r²SCAN+U run on CuMo2O6 (No. 2) (remark: the magnetic order is undecided) finished: max. atomic moment = 0.08 Bohr magnetons, saturation magnetization = 0.03 T, spin polarization ratio at the Fermi energy (absolute value) = 14 %, min(E_non-FM) − EFM = 1.7 meV per magnetic atom
HSE run on NiSbAsO6 (No. 149) finished: max. atomic moment = 1.77 Bohr magnetons, saturation magnetization = 0.00 T, min(E_non-FM) − EFM = -5 meV per magnetic atom
r²SCAN run on CrFe2Pt4 (I4/mmm) finished: max. atomic moment = 3.38 Bohr magnetons, saturation magnetization = 0.00 T, spin polarization ratio at the Fermi energy (absolute value) = 0.00 %, min(E_non-FM) − EFM = -116 meV per magnetic atom
r²SCAN+rVV10 run on Cs4Ta2Ni3Zn2As7 (No. 1) finished: max. atomic moment = 0.56 Bohr magnetons, saturation magnetization = 0.00 T, spin polarization ratio at the Fermi energy (absolute value) = 0.00 %, min(E_non-FM) − EFM = -21 meV per magnetic atom
r²SCAN+U run on SrMn4(PO4)6 (No. 5) finished: max. atomic moment = 2.52 Bohr magnetons, saturation magnetization = 0.00 T, min(E_non-FM) − EFM = -10 meV per magnetic atom
r²SCAN run on Ca5Ag2Bi (No. 140) finished: max. atomic moment = 0.03 Bohr magnetons, saturation magnetization = 0.02 T, spin polarization ratio at the Fermi energy (absolute value) = 23 %
r²SCAN run on GdAgMg14Se16 (No. 42) (remark: the magnetic order is undecided) finished: max. atomic moment = 0.90 Bohr magnetons, saturation magnetization = 0.02 T
r²SCAN+rVV10 run on GdAg7HgSn3Te4Se8 (No. 1) (remark: the magnetic order is undecided) finished: max. atomic moment = 6.98 Bohr magnetons, saturation magnetization = 0.12 T, min(E_non-FM) − EFM = 0.0 meV per magnetic atom
r²SCAN+U run on Ag8Mn7HfF48 (P-1) finished: max. atomic moment = 2.46 Bohr magnetons, saturation magnetization = 0.18 T, min(E_non-FM) − EFM = -16 meV per magnetic atom
r²SCAN run on La2TaVO6 (No. 14) finished: max. atomic moment = 2.01 Bohr magnetons, saturation magnetization = 0.18 T, min(E_non-FM) − EFM = 41 meV per magnetic atom
HSE run on orthorhombic CaVO3 finished: max. atomic moment = 0.78 Bohr magnetons, saturation magnetization = 0.22 T, min(E_non-FM) − EFM = 5 meV per magnetic atom
r²SCAN run on CaNi35Zn22Ge6 (No. 65) (remark: the magnetic order is undecided) finished: max. atomic moment = 0.36 Bohr magnetons, saturation magnetization = 0.01 T, spin polarization ratio at the Fermi energy (absolute value) = 10 %, min(E_non-FM) − EFM = 0.0 meV per magnetic atom
r²SCAN+U run on Ca3Fe3SbSi2O14 (P321) (remark: the magnetic order is undecided) finished: max. atomic moment = 3.84 Bohr magnetons, saturation magnetization = 0.20 T, min(E_non-FM) − EFM = -18 meV per magnetic atom
r²SCAN run on LuTiSi (No. 129) finished: max. atomic moment = 0.65 Bohr magnetons, saturation magnetization = 0.10 T, spin polarization ratio at the Fermi energy (absolute value) = 33 %, min(E_non-FM) − EFM = 14 meV per magnetic atom
r²SCAN+U run on CuSiO3 (No. 10) finished: max. atomic moment = 0.75 Bohr magnetons, saturation magnetization = 0.00 T, min(E_non-FM) − EFM = -2 meV per magnetic atom
r²SCAN run on CoWN2 (No. 194) finished: max. atomic moment = 2.27 Bohr magnetons, saturation magnetization = 0.00 T, min(E_non-FM) − EFM = -71 meV per magnetic atom
r²SCAN run on MnIrTe4 (No. 164) finished: max. atomic moment = 3.71 Bohr magnetons, saturation magnetization = 0.00 T, spin polarization ratio at the Fermi energy (absolute value) = 0.00 %, min(E_non-FM) − EFM = -11 meV per magnetic atom
r²SCAN run on Fe3PdB2 (P-1) finished: max. atomic moment = 3.04 Bohr magnetons, saturation magnetization = 1.41 T, spin polarization ratio at the Fermi energy (absolute value) = 24 %, min(E_non-FM) − EFM = 29 meV per magnetic atom
r²SCAN run on LuY4Co4Al3 (Pmc21) finished: max. atomic moment = 1.42 Bohr magnetons, saturation magnetization = 0.00 T, spin polarization ratio at the Fermi energy (absolute value) = 0.00 %, min(E_non-FM) − EFM = -54 meV per magnetic atom
r²SCAN run on MnAl2Ge (No. 129) finished: max. atomic moment = 3.11 Bohr magnetons, saturation magnetization = 0.00 T, spin polarization ratio at the Fermi energy (absolute value) = 0.00 %, min(E_non-FM) − EFM = -8 meV per magnetic atom
r²SCAN run on NiTi2Mo7S18 (No. 8) finished: max. atomic moment = 0.74 Bohr magnetons, saturation magnetization = 0.00 T, spin polarization ratio at the Fermi energy (absolute value) = 0.00 %, min(E_non-FM) − EFM = -10 meV per magnetic atom
r²SCAN run on Ta2Co3Ge (No. 194) finished: max. atomic moment = 1.05 Bohr magnetons, saturation magnetization = 0.00 T, spin polarization ratio at the Fermi energy (absolute value) = 0.00 %, min(E_non-FM) − EFM = -7 meV per magnetic atom
r²SCAN+U+rVV10 run on Ni(NO3)2 (No. 148) (remark: the magnetic order is undecided) finished: max. atomic moment = 1.70 Bohr magnetons, saturation magnetization = 0.25 T, min(E_non-FM) − EFM = 0.0 meV per magnetic atom
r²SCAN run on Cu23O12 (No. 16) (remark: the magnetic order is undecided) finished: max. atomic moment = 0.31 Bohr magnetons, saturation magnetization = 0.02 T, spin polarization ratio at the Fermi energy (absolute value) = 52 %, min(E_non-FM) − EFM = 1 meV per magnetic atom
HSE run on Gd7LuSi6O24 (No. 146) (remark: the magnetic order is undecided) finished: max. atomic moment = 6.89 Bohr magnetons, saturation magnetization = 0.17 T, min(E_non-FM) − EFM = 0.0 meV per magnetic atom
r²SCAN+U run on Ba2Sr3V3O13 (No. 176) finished: max. atomic moment = 0.90 Bohr magnetons, saturation magnetization = 0.00 T, min(E_non-FM) − EFM = -4 meV per magnetic atom
r²SCAN run on LiNi8Ga3O16 (No. 5) finished: max. atomic moment = 1.67 Bohr magnetons, saturation magnetization = 0.09 T, min(E_non-FM) − EFM = -62 meV per magnetic atom
r²SCAN run on L12 FePt3 (No. 221) finished: max. atomic moment = 3.62 Bohr magnetons, saturation magnetization = 0.00 T, spin polarization ratio at the Fermi energy (absolute value) = 0.00 %, min(E_non-FM) − EFM = -33 meV per magnetic atom [observed: ordered moment = 3.3 μB (Cu3Au type, for Fe, atomically ordered, neutron diffraction); FePt3 (disordered, Fm-3m): saturation moment per atom = 1 μB (disordered by plastic deformation, 24.9 at.% Fe)]
r²SCAN run on MnCoPdSn (No. 216) finished: max. atomic moment = 3.98 Bohr magnetons, saturation magnetization = 1.13 T, spin polarization ratio at the Fermi energy (absolute value) = 28 %, min(E_non-FM) − EFM = 106 meV per magnetic atom
r²SCAN run on NaMn3O7 (No. 148) (remark: the magnetic order is undecided) finished: max. atomic moment = 2.30 Bohr magnetons, saturation magnetization = 0.71 T, min(E_non-FM) − EFM = 1 meV per magnetic atom
r²SCAN run on Fe10Pt17Al3 (C2) finished: max. atomic moment = 3.33 Bohr magnetons, saturation magnetization = 0.98 T, spin polarization ratio at the Fermi energy (absolute value) = 36 %, min(E_non-FM) − EFM = 32 meV per magnetic atom
r²SCAN run on Na6Cu7O14 (No. 12) (remark: the magnetic order is undecided) finished: max. atomic moment = 0.07 Bohr magnetons, saturation magnetization = 0.04 T, spin polarization ratio at the Fermi energy (absolute value) = 90 %